DFT results

| Formula | Space group | Theory | Average volume per atom [Å3/atom] |
|---|---|---|---|
| MnPdAl2 | P4/mmm | PET-OMat-S (machine-learned potential) | 13.9 |
| Hf2TiS5Se | Cm | r2SCAN+rVV10 | 21.9 |